| formula | system | method | remark | distance from 4-fold coordinated gallium to the nearest sulfur atom [Å] | largest Ga-S separation within the 4-atom coordination shell of Ga [Å] | distance from 6-fold coordinated gallium to the nearest sulfur atom [Å] | largest Ga-S separation within the 6-atom coordination shell of Ga [Å] |
|---|---|---|---|---|---|---|---|
| 2D Ga₂S₃ monolayer of the α-In₂Se₃ structure type | at -2% biaxial strain, relaxed from a polar start, fourfold metal below and sixfold above | r2SCAN+rVV10 | not checked against measurements | 2.19 | 2.30 | 2.34 | 2.56 |